Calculated properties

## Ni4SiGe (P-6m2)
PBEsol results
formation energy: -0.46 eV/atom

## Sr2TiRuO6 (P4/mmm)
RPBE results
remark: doubtful: it includes the strain energy of another functional's geometry
formation energy: -2.26 eV/atom

## Ta3NbGe4 (Pmmm)
LDA results
remark: doubtful: it includes the strain energy of another functional's geometry
formation energy: 0.02 eV/atom

## SnGeBi2Te5 (R3m)
rSCAN results
remark: doubtful: it includes the strain energy of another functional's geometry
formation energy: -0.19 eV/atom

## Ga6NSb5 (Cm)
r2SCAN results
formation energy: -0.07 eV/atom

## anhydrite II (CaSO4)
MACE-MPA-0 (machine-learned potential) results
formation energy: -2.38 eV/atom
measured: formation enthalpy -1434.5 kJ/mol (anhydrite, 298 K)

## TaLi2 (Cmmm)
MACE-MPA-0 (machine-learned potential) results
formation energy: 0.40 eV/atom

## SrCaCr2O5 (Pmmm)
PBE results
remark: not the ground state; doubtful: it includes the strain energy of another functional's geometry
formation energy: -2.23 eV/atom